First-principles data

crystal  space group  system  theory  remark  result
Al₂Hf₃(100)  P4₂/mnm  15.0 Å thick film  DFT (LDA)  -  calculated band-gap energy 0.00 eV
Pt₂SnTaSe₈  Pm  -  r2SCAN+D3(BJ)  -  unit-cell parameter a 5.872 Å; cell length b 3.686 Å; unit cell dimension c 12.94 Å
Mn₄NbTi₃  Pmmm  W replacing Ti (WTi) (14-fold site), substituted fraction x = 1/12  DFT-PBEsol  -  density of states N(E) averaged over approximately EF ± 0.4 eV 0.903 states/eV per atom
Zr4Ni7Ge6  Im-3m  neutral Zr-on-Ni antisite (4-fold site), 34-atom cell  HISS  -  density of states N(E) averaged over approximately EF ± 0.4 eV 0.513 states/eV per atom
La₆GeTe₃S₂(010)  C2/m  19.3 Å thick film  HISS  -  calculated band-gap energy 0.00 eV
Ni₅Mg₃O₈  R3̄m  Cr replacing Ni (CrNi) (site 1 of 3), substituted fraction x = 1/10  DFT-r2SCAN  not the ground state  M_tot per cell 20 Bohr magnetons; largest on-site spin moment 2.616 Bohr magnetons
TiInAgS₃(010)  Cmcm  7.6 Å thick film  DFT-r2SCAN  -  average nearest-neighbor distance 2.437 Å; distance between the top and bottom atomic planes of the slab 5.235 Å; minimum distance between any two atoms 2.324 Å
Ni₂CoVSi₅(010)  Imm2  7.6 Å thick film  DFT-r2SCAN  -  density of states N(E) averaged over approximately EF ± 0.2 eV 0.389 states/eV per atom
NiPd₂(100)  I4/mmm  5.4 Å thick film  DFT-r2SCAN  -  density of states N(E) averaged over approximately EF ± 0.2 eV 0.781 states/eV per atom; spin polarization ratio near the Fermi energy -59.86 %; largest on-site spin moment 1.200 Bohr magnetons
Cu₂Mg₂Ca₃P₄  P3̄m1  neutral Ca on the Mg site (CaMg), 33-atom cell, μi = μi(pure element)  DFT-r2SCAN  -  ΔEf 0.36 eV
Sr2As  I4/mmm  (100) surface, 11.9 Å film  DFT-HSE06  -  calculated band-gap energy 0.00 eV
BiSrAsS₆  P312  -  TM  -  atomic volume 25.4 Å³/atom
InCu₃Sr₂Ge₄  P4̄m2  -  r2SCAN+SOC  -  density of states N(E) averaged over approximately EF ± 0.4 eV 0.305 states/eV per atom
SnNi₈La₃  Cm  neutral Sn on the Ni site (SnNi) (site 3 of 4), 36-atom supercell  DFT-HSE06  -  density of states N(E) averaged over approximately EF ± 0.4 eV 0.496 states/eV per atom
HfZr5MnZn5  Imm2  -  DFT-HSE06  -  density of states N(E) averaged over approximately EF ± 0.4 eV 0.394 states/eV per atom
In₂Pd₄Ca(100)  P4₂/mnm  11.7 Å thick film  DFT-PBEsol  -  calculated band-gap energy 0.00 eV
CdPbSn₂Te₄  Cmmm  -  DFT-HSE06  -  calculated band-gap energy 0.00 eV
matlockite-type BaFI  P4/nmm  S replacing F (SF), substituted fraction x = 1/8  HSEsol  -  calculated width of the largest electronic gap close to EF 3.175 eV; calculated energy gap between occupied and unoccupied states 0.746 eV; M_tot per cell 1 Bohr magnetons; largest on-site spin moment 0.406 Bohr magnetons
Sc₄NS  C2/m  B replacing N (BN), substituted fraction x = 1/6  DFT-r2SCAN  -  density of states N(E) averaged over approximately EF ± 0.4 eV 0.628 states/eV per atom
BiInAg(100)  Immm  4.2 Å thick film  DFT-HSE06  -  work function Φ 4.55 eV
Ga3N2P  Imm2  -  DFT-PBEsol  doubtful: the gap is so narrow that the bands may be crossed or inverted  calculated band-gap energy 0.05 eV
AgNi₂Co₃  P6̄m2  -  DFT-r2SCAN  -  frequency of the lowest Γ-point optical mode (negative values denote imaginary frequencies) 48.96 1/cm
ZnCd₂MgS₄  R3m  -  DFT-PBEsol  -  electron band mass 0.17 m_0
FeMnYGe₂(100)  I4̄m2  5.8 Å thick film  PBEsol+DMFT  -  maximum PM-phase persistent d-shell moment 3.402 Bohr magnetons; largest instantaneous d-shell magnetic moment 3.569 Bohr magnetons